crystal	symmetry	case	functional	result
titanium tantalum antimonide TiTaSb	I4/mmm, tetragonal	shear strain of +1.8% between the [001] and [110] directions	r²SCAN	average nearest-neighbor distance 2.813 Å; min. Ta–1NN distance 2.853 Å; longest Ta bond length in the first coordination shell 3.032 Å
ordered YHfGe₀.₅Si₀.₅	P4mm, tetragonal	lattice fixed to that of Y₂Ti₂GeSi	r²SCAN	average nearest-neighbor distance 2.856 Å; average distance from the Hf site to its 8 nearest neighbors 2.845 Å
Sn₂ClF₅	I4mm, tetragonal	lattice fixed to that of Pb₂ClF₅	PBEsol	average nearest-neighbor distance 2.112 Å; average distance from the Sn site to its 5 nearest neighbors 2.244 Å
AlB4N4P	R3m	+3.6% shear strain between [11-20] and [1-100]	r²SCAN	average nearest-neighbor distance 1.617 Å; min. Al–1NN distance 1.775 Å; longest Al bond length in the first coordination shell 1.888 Å